According to PBEsol on HSE06 bands + spin-orbit coupling, holes in tetragonal O3PbTi (P4mm) has a carrier drift mobility (300 K) of 70 cm²/Vs, a μw (300 K) of 73 cm²/Vs, a diffusivity D (T = 300 K) of 1.8 cm²/s, a τm(300 K) of 23 fs, a percentage of resistivity due to acoustic-phonon scattering, rounded to the nearest 5 percent of 25 and a PF_max (model, 300 K) of 7.3 μW/(cm K²).